[PBEsol] Mg5Zn4 (I4/mmm): D(E) averaged from about 0.2 eV below to about 0.2 eV above E_F = 0.371 states/eV per atom
[r2SCAN] SrAgCu2 (R3m): D(E) averaged from about 0.2 eV below to about 0.2 eV above E_F = 0.351 states/eV per atom, Fermi-surface average of v_F = 7.130 10⁵ m/s
[r2SCAN+D3(BJ)-ATM] Pd3Ag4 (Immm), (100)-oriented surface, film 5.6 angstroms in thickness (remark: doubtful): D(E) averaged from about 0.2 eV below to about 0.2 eV above E_F = 0.475 states/eV per atom
[HSE06] Hf2TiNbN4 (R3m), (11-20)-oriented surface, film 4.7 angstroms in thickness: D(E) averaged from about 0.2 eV below to about 0.2 eV above E_F = 0.213 states/eV per atom
[TASK] ordered Hf0.6Ti0.4Se1.6Te0.4 (Cm), 2D sheet, 2-layer: D(E) averaged from about 0.2 eV below to about 0.2 eV above E_F = 0.167 states/eV per atom
[PBEsol] La4Sn2O (I4/mmm): D(E) averaged from about 0.2 eV below to about 0.2 eV above E_F = 1.134 states/eV per atom, VRH shear modulus G = 25.00 GPa, polycrystalline Young's modulus (Hill) = 66.46 GPa, elastic stiffness c11 = 122.3 GPa, elastic stiffness c12 = 41.26 GPa, elastic stiffness c13 = 46.41 GPa
[vdW-DF] Ba4Zn2In (R-3m), (10-11) surface, 4.9 Å film: D(E) averaged from about 0.2 eV below to about 0.2 eV above E_F = 1.157 states/eV per atom
[r2SCAN] Po (Pm-3m): D(E) averaged from about 0.2 eV below to about 0.2 eV above E_F = 0.557 states/eV per atom, Fermi-surface average of v_F = 16.95 10⁵ m/s
[LDA+U] DyHg (Pm-3m): D(E) averaged from about 0.2 eV below to about 0.2 eV above E_F = 4.519 states/eV per atom, Fermi-surface average of v_F = 0.947 10⁵ m/s, near-E_F spin polarization = -84.15 %, maximum site-projected spin moment = 4.626 μB
[r2SCAN] HfPdSb (Pnma), (010)-oriented surface, film 8.7 angstroms in thickness: D(E) averaged from about 0.2 eV below to about 0.2 eV above E_F = 0.594 states/eV per atom
[HSE12] Pd8InAl2 (C2/m), (100)-oriented surface, film 12.9 angstroms in thickness: D(E) averaged from about 0.2 eV below to about 0.2 eV above E_F = 0.285 states/eV per atom
[LDA] MoMnGaC (P-3m1): D(E) averaged from about 0.2 eV below to about 0.2 eV above E_F = 0.419 states/eV per atom, near-E_F spin polarization = -38.74 %, maximum site-projected spin moment = 2.413 μB
[HSEsol] NiTi (Pnma), (100) surface, 10.2 Å film: D(E) averaged from about 0.2 eV below to about 0.2 eV above E_F = 0.363 states/eV per atom
[optPBE-vdW] V5Mo4 (I4/mmm): D(E) averaged from about 0.2 eV below to about 0.2 eV above E_F = 0.896 states/eV per atom
[r2SCAN+SOC] LaPt2Zn2 (I4/mmm): D(E) averaged from about 0.2 eV below to about 0.2 eV above E_F = 0.432 states/eV per atom
[PBEsol] Ca4In2O (I41/amd), (001)-oriented surface, film 13.7 angstroms in thickness: D(E) averaged from about 0.2 eV below to about 0.2 eV above E_F = 0.749 states/eV per atom
[r2SCAN] Pd7CuAs2 (I4/mmm), (100)-oriented surface, film 5.9 angstroms in thickness: D(E) averaged from about 0.2 eV below to about 0.2 eV above E_F = 0.389 states/eV per atom
[PBEsol] Au2Ag3, (0001) film, about 12 Å thick ({111} on the underlying cubic axes), with Li for the outermost Ag: D(E) averaged from about 0.2 eV below to about 0.2 eV above E_F = 0.378 states/eV per atom
[PBEsol] MgYNi2Ga2 (P-3m1), (10-10)-oriented surface, film 3.6 angstroms in thickness: D(E) averaged from about 0.2 eV below to about 0.2 eV above E_F = 0.676 states/eV per atom
[r2SCAN] ordered In0.5Al0.5Se (I4/mcm): D(E) averaged from about 0.2 eV below to about 0.2 eV above E_F = 0.075 states/eV per atom
[HSE06] Cu7Al3 (C2/m), (110)-oriented surface, film 7.1 angstroms in thickness: D(E) averaged from about 0.2 eV below to about 0.2 eV above E_F = 0.217 states/eV per atom
[HSE06] Ba2Pt2Al (R-3m), (10-10)-oriented surface, film 3.8 angstroms in thickness (remark: doubtful: the cells may differ in a second way, such as a distortion that only some of them made, so their differences needn't come from the stated change): D(E) averaged from about 0.2 eV below to about 0.2 eV above E_F = 0.425 states/eV per atom
[HSE06] Pt3Cu4 (C2/m), (100)-oriented surface, film 5.2 angstroms in thickness: D(E) averaged from about 0.2 eV below to about 0.2 eV above E_F = 0.345 states/eV per atom
[HSE06] CoCu3 (P-6m2), (11-20)-oriented surface, film 7.5 angstroms in thickness: D(E) averaged from about 0.2 eV below to about 0.2 eV above E_F = 0.272 states/eV per atom, maximum site-projected spin moment = 2.146 μB
[r2SCAN+SOC] PdAuSn6Sb2 (C2), (100) surface, 11.6 Å film: D(E) averaged from about 0.2 eV below to about 0.2 eV above E_F = 0.385 states/eV per atom
[optB88-vdW] TaSiTe (P4/nmm): D(E) averaged from about 0.2 eV below to about 0.2 eV above E_F = 0.427 states/eV per atom
[r2SCAN+SOC] LaRu2GeN (Cmcm), (100)-oriented surface, film 3.9 angstroms in thickness: D(E) averaged from about 0.2 eV below to about 0.2 eV above E_F = 0.574 states/eV per atom
[PBEsol] Pd3Ni4 (R3m): D(E) averaged from about 0.2 eV below to about 0.2 eV above E_F = 1.627 states/eV per atom, near-E_F spin polarization = -71.35 %, maximum site-projected spin moment = 0.846 μB
[PBEsol] LaAuN (P4/nmm), (100)-oriented surface, film 5.5 angstroms in thickness: D(E) averaged from about 0.2 eV below to about 0.2 eV above E_F = 0.356 states/eV per atom
[r2SCAN+SOC] MgTi2Pt2 (P4/mbm), (100)-oriented surface, film 3.8 angstroms in thickness: D(E) averaged from about 0.2 eV below to about 0.2 eV above E_F = 1.131 states/eV per atom
[HSE06] Au8AgZn6 (R-3), (10-11)-oriented surface, film 11.9 angstroms in thickness: D(E) averaged from about 0.2 eV below to about 0.2 eV above E_F = 0.239 states/eV per atom
[PBEsol] AgIn2Sn2 (I4mm), (110)-oriented surface, film 11.5 angstroms in thickness: D(E) averaged from about 0.2 eV below to about 0.2 eV above E_F = 0.449 states/eV per atom